a-Al₂O₃ slab with 7.2 surface OH per nm², reaction [C4H12NSi]* + Mo(MeCp)(CO)2(NO) → [C4H12NSi]Mo(MeCp)(CO)(NO)* + CO (Mo(MeCp)(CO)2(NO) = dicarbonyl(methylcyclopentadienyl)(nitrosyl)molybdenum) at a full inhibitor layer of bis(dimethylamino)dimethylsilane (bound by SiMe2(NMe2)2 + H* → SiC4H12N* + C2H7N; 1.8 per nm²), less one molecule per cell,, in-plane cell area 1.11 nm², pressure of the gas 10 Pa by transition-state theory on HSE06-D3(BJ)//r2SCAN+rVV10 (remark: not checked against measurements; an unconfirmed saddle; one patch of a glass that a learned potential made; the slab has a lower form; with estimated vibrations) → log10 of the site-normalised net rate (s⁻¹) at 150 °C, parallel reactions not considered -16.2, log10 of the site-normalised net rate (s⁻¹) at 250 °C, parallel reactions not considered -13.6, log10 of the site-normalised net rate (s⁻¹) at 350 °C, parallel reactions not considered -11.7